Calculated properties

Compound, Space group, Case, Theory, Remark, Result
Sn₂Ge₂S₃Se₅, Pm, "2D sheet, 3 layers", r2SCAN+rVV10, doubtful, electron affinity 5.8 eV
Ca2MgWN4, Pmn21, -, HSE06 hybrid DFT, -, volume 15 Å³ per atom
Fe2Co3, I4/mmm, -, HSE06 hybrid DFT, -, density of states within about 0.4 eV of the Fermi level 0.218 states/eV per atom; spin polarisation near the Fermi level -4.61 %; largest spin moment on one atom 3.216 μB
SrMn2F6, P-31m, "(10-11) surface, 14.0 Å film", r2SCAN meta-GGA, -, net moment 1.1 μB per atom